Simulation summary

Calculations on the reaction [C4H9O3P]H* + MoO2Cl2 → [C4H9O3P]MoO2Cl* + HCl at a full inhibitor layer of butylphosphonic acid (bound by BuPO3H2 + OH* → PC4H10O3* + H2O; 3.4 per nm²), less one molecule per cell, on amorphous SiO2 with 4.1 OH per nm² (1.45 nm² cell) with r²SCAN+rVV10 (remark: not checked against measurements; a chelated product may be lower; one patch of a glass that a learned potential made; the slab has a lower form) yield a ΔE_rxn (separated reactants → adsorbed products) of -0.69 eV and an energy of the separated products relative to the separated reactants of -0.18 eV.

With HSE06, we obtain for one absorbed water molecule (undissociated or split into a hydroxyl pair) in amorphous InGaZnO₄ at a reduced mass density of 5.53 g/cm³ (at a site beside a void where it rests at charge 0 as two hydroxyls, with O bonded to Zn at 1.96 Å, In at 2.22 Å, and O bonded to In at 2.23 Å, In at 2.23 Å, In at 2.57 Å, Fermi level at the conduction band minimum, against water vapour) (remark: a learned potential made the glass; not checked against measurements, and a related check on crystals missed; without dispersion; one site in one model; includes a lasting rearrangement of the glass) a defect formation energy, q = 0 of -1.18 eV.